Relaxed structures from a DFT study of an ordered alloy with Os on 1 of 16 Mo sites in Mo (Im-3m); neutral Mo15Os cell of symmetry Pm-3m, in tension along [100]

They can include metastable forms, forms that only their symmetry keeps from distorting, and reference structures, such as a clean host or a free molecule. Many lattices were held, and may come from another functional.

The crystal with its guest (Mo15Os), relaxed in r2SCAN with the lattice free:
{"group": "Pm-3m", "cell": {"a": 6.289}, "sites": [["Mo", "1b", 0.5, 0.5, 0.5], ["Mo", "3c", 0, 0.5, 0.5], ["Mo", "3d", 0, 0, 0.5], ["Mo", "8g", 0.2513, 0.2513, 0.2513], ["Os", "1a", 0, 0, 0]]}

The crystal with its guest (Mo15Os), relaxed in r2SCAN with its tensile strain held at 1% and its other strains free:
{"group": "P4/mmm", "cell": {"a": 6.272, "c": 6.352}, "sites": [["Mo", "1b", 0, 0, 0.5], ["Mo", "1c", 0.5, 0.5, 0], ["Mo", "1d", 0.5, 0.5, 0.5], ["Mo", "2e", 0, 0.5, 0.5], ["Mo", "2f", 0, 0.5, 0], ["Mo", "8r", 0.2512, 0.2512, 0.2513], ["Os", "1a", 0, 0, 0]]}

The crystal with its guest (Mo15Os), relaxed in r2SCAN with its tensile strain held at 2.5% and its other strains free:
{"group": "P4/mmm", "cell": {"a": 6.248, "c": 6.446}, "sites": [["Mo", "1b", 0, 0, 0.5], ["Mo", "1c", 0.5, 0.5, 0], ["Mo", "1d", 0.5, 0.5, 0.5], ["Mo", "2e", 0, 0.5, 0.5], ["Mo", "2f", 0, 0.5, 0], ["Mo", "8r", 0.2511, 0.2511, 0.2514], ["Os", "1a", 0, 0, 0]]}

The crystal with its guest (Mo15Os), relaxed in r2SCAN with its tensile strain held at 5% and its other strains free:
{"group": "P4/mmm", "cell": {"a": 6.209, "c": 6.603}, "sites": [["Mo", "1b", 0, 0, 0.5], ["Mo", "1c", 0.5, 0.5, 0], ["Mo", "1d", 0.5, 0.5, 0.5], ["Mo", "2e", 0, 0.5, 0.5], ["Mo", "2f", 0, 0.5, 0], ["Mo", "8r", 0.251, 0.251, 0.2515], ["Os", "1a", 0, 0, 0]]}

The crystal with its guest (Mo15Os), relaxed in r2SCAN with its tensile strain held at 7.5% and its other strains free:
{"group": "P4/mmm", "cell": {"a": 6.168, "c": 6.76}, "sites": [["Mo", "1b", 0, 0, 0.5], ["Mo", "1c", 0.5, 0.5, 0], ["Mo", "1d", 0.5, 0.5, 0.5], ["Mo", "2e", 0, 0.5, 0.5], ["Mo", "2f", 0, 0.5, 0], ["Mo", "8r", 0.2509, 0.2509, 0.2518], ["Os", "1a", 0, 0, 0]]}

The crystal with its guest (Mo15Os), relaxed in r2SCAN with its tensile strain held at 10% and its other strains free:
{"group": "P4/mmm", "cell": {"a": 6.124, "c": 6.917}, "sites": [["Mo", "1b", 0, 0, 0.5], ["Mo", "1c", 0.5, 0.5, 0], ["Mo", "1d", 0.5, 0.5, 0.5], ["Mo", "2e", 0, 0.5, 0.5], ["Mo", "2f", 0, 0.5, 0], ["Mo", "8r", 0.2507, 0.2507, 0.2522], ["Os", "1a", 0, 0, 0]]}

The crystal with its guest (Mo15Os), relaxed in r2SCAN with its tensile strain held at 11.25% and its other strains free:
{"group": "P4/mmm", "cell": {"a": 6.097, "c": 6.996}, "sites": [["Mo", "1b", 0, 0, 0.5], ["Mo", "1c", 0.5, 0.5, 0], ["Mo", "1d", 0.5, 0.5, 0.5], ["Mo", "2e", 0, 0.5, 0.5], ["Mo", "2f", 0, 0.5, 0], ["Mo", "8r", 0.2504, 0.2504, 0.2526], ["Os", "1a", 0, 0, 0]]}

The crystal with its guest (Mo15Os), relaxed in r2SCAN with its tensile strain held at 15% and its other strains free:
{"group": "P4/mmm", "cell": {"a": 6.0, "c": 7.232}, "sites": [["Mo", "1b", 0, 0, 0.5], ["Mo", "1c", 0.5, 0.5, 0], ["Mo", "1d", 0.5, 0.5, 0.5], ["Mo", "2e", 0, 0.5, 0.5], ["Mo", "2f", 0, 0.5, 0], ["Mo", "8r", 0.2496, 0.2496, 0.2518], ["Os", "1a", 0, 0, 0]]}

The crystal with its guest (Mo15Os), relaxed in r2SCAN with its tensile strain held at 13.75% and its other strains free:
{"group": "P4/mmm", "cell": {"a": 6.039, "c": 7.153}, "sites": [["Mo", "1b", 0, 0, 0.5], ["Mo", "1c", 0.5, 0.5, 0], ["Mo", "1d", 0.5, 0.5, 0.5], ["Mo", "2e", 0, 0.5, 0.5], ["Mo", "2f", 0, 0.5, 0], ["Mo", "8r", 0.2498, 0.2498, 0.2533], ["Os", "1a", 0, 0, 0]]}

The crystal with its guest (Mo15Os), relaxed in r2SCAN with its tensile strain held at 12.5% and its other strains free:
{"group": "P4/mmm", "cell": {"a": 6.07, "c": 7.075}, "sites": [["Mo", "1b", 0, 0, 0.5], ["Mo", "1c", 0.5, 0.5, 0], ["Mo", "1d", 0.5, 0.5, 0.5], ["Mo", "2e", 0, 0.5, 0.5], ["Mo", "2f", 0, 0.5, 0], ["Mo", "8r", 0.2501, 0.2501, 0.2531], ["Os", "1a", 0, 0, 0]]}

The crystal with its guest (Mo15Os), relaxed in PBEsol with the lattice free:
{"group": "Pm-3m", "cell": {"a": 6.249}, "sites": [["Mo", "1b", 0.5, 0.5, 0.5], ["Mo", "3c", 0, 0.5, 0.5], ["Mo", "3d", 0, 0, 0.5], ["Mo", "8g", 0.2516, 0.2516, 0.2516], ["Os", "1a", 0, 0, 0]]}

The crystal with its guest (Mo15Os), relaxed in PBEsol with its tensile strain held at 1% and its other strains free:
{"group": "P4/mmm", "cell": {"a": 6.232, "c": 6.312}, "sites": [["Mo", "1b", 0, 0, 0.5], ["Mo", "1c", 0.5, 0.5, 0], ["Mo", "1d", 0.5, 0.5, 0.5], ["Mo", "2e", 0, 0.5, 0.5], ["Mo", "2f", 0, 0.5, 0], ["Mo", "8r", 0.2515, 0.2515, 0.2517], ["Os", "1a", 0, 0, 0]]}

The crystal with its guest (Mo15Os), relaxed in PBEsol with its tensile strain held at 2.5% and its other strains free:
{"group": "P4/mmm", "cell": {"a": 6.207, "c": 6.405}, "sites": [["Mo", "1b", 0, 0, 0.5], ["Mo", "1c", 0.5, 0.5, 0], ["Mo", "1d", 0.5, 0.5, 0.5], ["Mo", "2e", 0, 0.5, 0.5], ["Mo", "2f", 0, 0.5, 0], ["Mo", "8r", 0.2514, 0.2514, 0.2518], ["Os", "1a", 0, 0, 0]]}

The crystal with its guest (Mo15Os), relaxed in PBEsol with its tensile strain held at 5% and its other strains free:
{"group": "P4/mmm", "cell": {"a": 6.166, "c": 6.561}, "sites": [["Mo", "1b", 0, 0, 0.5], ["Mo", "1c", 0.5, 0.5, 0], ["Mo", "1d", 0.5, 0.5, 0.5], ["Mo", "2e", 0, 0.5, 0.5], ["Mo", "2f", 0, 0.5, 0], ["Mo", "8r", 0.2513, 0.2513, 0.252], ["Os", "1a", 0, 0, 0]]}

The crystal with its guest (Mo15Os), relaxed in PBEsol with its tensile strain held at 7.5% and its other strains free:
{"group": "P4/mmm", "cell": {"a": 6.122, "c": 6.718}, "sites": [["Mo", "1b", 0, 0, 0.5], ["Mo", "1c", 0.5, 0.5, 0], ["Mo", "1d", 0.5, 0.5, 0.5], ["Mo", "2e", 0, 0.5, 0.5], ["Mo", "2f", 0, 0.5, 0], ["Mo", "8r", 0.2511, 0.2511, 0.2524], ["Os", "1a", 0, 0, 0]]}

The crystal with its guest (Mo15Os), relaxed in PBEsol with its tensile strain held at 10% and its other strains free:
{"group": "P4/mmm", "cell": {"a": 6.075, "c": 6.874}, "sites": [["Mo", "1b", 0, 0, 0.5], ["Mo", "1c", 0.5, 0.5, 0], ["Mo", "1d", 0.5, 0.5, 0.5], ["Mo", "2e", 0, 0.5, 0.5], ["Mo", "2f", 0, 0.5, 0], ["Mo", "8r", 0.2507, 0.2507, 0.253], ["Os", "1a", 0, 0, 0]]}

The crystal with its guest (Mo15Os), relaxed in PBEsol with its tensile strain held at 12.5% and its other strains free:
{"group": "P4/mmm", "cell": {"a": 6.018, "c": 7.03}, "sites": [["Mo", "1b", 0, 0, 0.5], ["Mo", "1c", 0.5, 0.5, 0], ["Mo", "1d", 0.5, 0.5, 0.5], ["Mo", "2e", 0, 0.5, 0.5], ["Mo", "2f", 0, 0.5, 0], ["Mo", "8r", 0.25, 0.25, 0.2536], ["Os", "1a", 0, 0, 0]]}

The crystal with its guest (Mo15Os), relaxed in PBEsol with its tensile strain held at 15% and its other strains free:
{"group": "P4/mmm", "cell": {"a": 5.942, "c": 7.186}, "sites": [["Mo", "1b", 0, 0, 0.5], ["Mo", "1c", 0.5, 0.5, 0], ["Mo", "1d", 0.5, 0.5, 0.5], ["Mo", "2e", 0, 0.5, 0.5], ["Mo", "2f", 0, 0.5, 0], ["Mo", "8r", 0.2497, 0.2497, 0.2501], ["Os", "1a", 0, 0, 0]]}

The crystal with its guest (Mo15Os), relaxed in PBEsol with its tensile strain held at 11.25% and its other strains free:
{"group": "P4/mmm", "cell": {"a": 6.047, "c": 6.952}, "sites": [["Mo", "1b", 0, 0, 0.5], ["Mo", "1c", 0.5, 0.5, 0], ["Mo", "1d", 0.5, 0.5, 0.5], ["Mo", "2e", 0, 0.5, 0.5], ["Mo", "2f", 0, 0.5, 0], ["Mo", "8r", 0.2503, 0.2503, 0.2532], ["Os", "1a", 0, 0, 0]]}

The crystal with its guest (Mo15Os), relaxed in RPBE with the lattice free:
{"group": "Pm-3m", "cell": {"a": 6.339}, "sites": [["Mo", "1b", 0.5, 0.5, 0.5], ["Mo", "3c", 0, 0.5, 0.5], ["Mo", "3d", 0, 0, 0.5], ["Mo", "8g", 0.2515, 0.2515, 0.2515], ["Os", "1a", 0, 0, 0]]}

The crystal with its guest (Mo15Os), relaxed in RPBE with its tensile strain held at 1% and its other strains free:
{"group": "P4/mmm", "cell": {"a": 6.321, "c": 6.402}, "sites": [["Mo", "1b", 0, 0, 0.5], ["Mo", "1c", 0.5, 0.5, 0], ["Mo", "1d", 0.5, 0.5, 0.5], ["Mo", "2e", 0, 0.5, 0.5], ["Mo", "2f", 0, 0.5, 0], ["Mo", "8r", 0.2514, 0.2514, 0.2515], ["Os", "1a", 0, 0, 0]]}

The crystal with its guest (Mo15Os), relaxed in RPBE with its tensile strain held at 2.5% and its other strains free:
{"group": "P4/mmm", "cell": {"a": 6.296, "c": 6.497}, "sites": [["Mo", "1b", 0, 0, 0.5], ["Mo", "1c", 0.5, 0.5, 0], ["Mo", "1d", 0.5, 0.5, 0.5], ["Mo", "2e", 0, 0.5, 0.5], ["Mo", "2f", 0, 0.5, 0], ["Mo", "8r", 0.2513, 0.2513, 0.2516], ["Os", "1a", 0, 0, 0]]}

The crystal with its guest (Mo15Os), relaxed in RPBE with its tensile strain held at 5% and its other strains free:
{"group": "P4/mmm", "cell": {"a": 6.256, "c": 6.656}, "sites": [["Mo", "1b", 0, 0, 0.5], ["Mo", "1c", 0.5, 0.5, 0], ["Mo", "1d", 0.5, 0.5, 0.5], ["Mo", "2e", 0, 0.5, 0.5], ["Mo", "2f", 0, 0.5, 0], ["Mo", "8r", 0.2512, 0.2512, 0.2519], ["Os", "1a", 0, 0, 0]]}

The crystal with its guest (Mo15Os), relaxed in RPBE with its tensile strain held at 7.5% and its other strains free:
{"group": "P4/mmm", "cell": {"a": 6.213, "c": 6.814}, "sites": [["Mo", "1b", 0, 0, 0.5], ["Mo", "1c", 0.5, 0.5, 0], ["Mo", "1d", 0.5, 0.5, 0.5], ["Mo", "2e", 0, 0.5, 0.5], ["Mo", "2f", 0, 0.5, 0], ["Mo", "8r", 0.251, 0.251, 0.2523], ["Os", "1a", 0, 0, 0]]}

The crystal with its guest (Mo15Os), relaxed in RPBE with its tensile strain held at 10% and its other strains free:
{"group": "P4/mmm", "cell": {"a": 6.166, "c": 6.972}, "sites": [["Mo", "1b", 0, 0, 0.5], ["Mo", "1c", 0.5, 0.5, 0], ["Mo", "1d", 0.5, 0.5, 0.5], ["Mo", "2e", 0, 0.5, 0.5], ["Mo", "2f", 0, 0.5, 0], ["Mo", "8r", 0.2507, 0.2507, 0.2528], ["Os", "1a", 0, 0, 0]]}

The crystal with its guest (Mo15Os), relaxed in RPBE with its tensile strain held at 12.5% and its other strains free:
{"group": "P4/mmm", "cell": {"a": 6.11, "c": 7.131}, "sites": [["Mo", "1b", 0, 0, 0.5], ["Mo", "1c", 0.5, 0.5, 0], ["Mo", "1d", 0.5, 0.5, 0.5], ["Mo", "2e", 0, 0.5, 0.5], ["Mo", "2f", 0, 0.5, 0], ["Mo", "8r", 0.25, 0.25, 0.2537], ["Os", "1a", 0, 0, 0]]}

The crystal with its guest (Mo15Os), relaxed in RPBE with its tensile strain held at 11.25% and its other strains free:
{"group": "P4/mmm", "cell": {"a": 6.138, "c": 7.052}, "sites": [["Mo", "1b", 0, 0, 0.5], ["Mo", "1c", 0.5, 0.5, 0], ["Mo", "1d", 0.5, 0.5, 0.5], ["Mo", "2e", 0, 0.5, 0.5], ["Mo", "2f", 0, 0.5, 0], ["Mo", "8r", 0.2503, 0.2503, 0.2533], ["Os", "1a", 0, 0, 0]]}

The crystal with its guest (Mo15Os), relaxed in RPBE with its tensile strain held at 15% and its other strains free:
{"group": "P4/mmm", "cell": {"a": 6.035, "c": 7.289}, "sites": [["Mo", "1b", 0, 0, 0.5], ["Mo", "1c", 0.5, 0.5, 0], ["Mo", "1d", 0.5, 0.5, 0.5], ["Mo", "2e", 0, 0.5, 0.5], ["Mo", "2f", 0, 0.5, 0], ["Mo", "8r", 0.2497, 0.2497, 0.2509], ["Os", "1a", 0, 0, 0]]}

The crystal with its guest (Mo15Os), relaxed in RPBE with its tensile strain held at 13.75% and its other strains free:
{"group": "P4/mmm", "cell": {"a": 6.076, "c": 7.21}, "sites": [["Mo", "1b", 0, 0, 0.5], ["Mo", "1c", 0.5, 0.5, 0], ["Mo", "1d", 0.5, 0.5, 0.5], ["Mo", "2e", 0, 0.5, 0.5], ["Mo", "2f", 0, 0.5, 0], ["Mo", "8r", 0.2497, 0.2497, 0.254], ["Os", "1a", 0, 0, 0]]}

The crystal with its guest (Mo15Os), relaxed in RPBE with its tensile strain held at 13.13% and its other strains free:
{"group": "P4/mmm", "cell": {"a": 6.093, "c": 7.171}, "sites": [["Mo", "1b", 0, 0, 0.5], ["Mo", "1c", 0.5, 0.5, 0], ["Mo", "1d", 0.5, 0.5, 0.5], ["Mo", "2e", 0, 0.5, 0.5], ["Mo", "2f", 0, 0.5, 0], ["Mo", "8r", 0.2498, 0.2498, 0.2538], ["Os", "1a", 0, 0, 0]]}

The crystal with its guest (Mo15Os), relaxed in RPBE with its tensile strain held at 11.91% and its other strains free:
{"group": "P4/mmm", "cell": {"a": 6.123, "c": 7.094}, "sites": [["Mo", "1b", 0, 0, 0.5], ["Mo", "1c", 0.5, 0.5, 0], ["Mo", "1d", 0.5, 0.5, 0.5], ["Mo", "2e", 0, 0.5, 0.5], ["Mo", "2f", 0, 0.5, 0], ["Mo", "8r", 0.2502, 0.2502, 0.2536], ["Os", "1a", 0, 0, 0]]}
